When NiRuY4 (I422) is calculated with HSE, the calculated E_g is 0.00 eV.
When Ru4NbTi3 (P4/mmm) is calculated with HISS, the calculated E_g is 0.00 eV.